Computed values

HSE06 gives SnTi2PbSrO8 (Cm) an average Pb-site bond length (6 nearest neighbors) of 2.596 Å.